Calculated properties

Compound, Space group, Functional, Remark, Formation energy [eV per atom]
KBe4As3, P4/mmm, DFT (LDA), doubtful: it includes the strain energy of another functional's geometry, -0.26
CdZn2Se2Te, P3m1, MS2, -, -0.49
BaSrMg2SiGe, Imm2, optB88-vdW, doubtful: it includes the strain energy of another functional's geometry, -0.52
ScPt2Si2, I4/mmm, DFT-r2SCAN, -, -0.96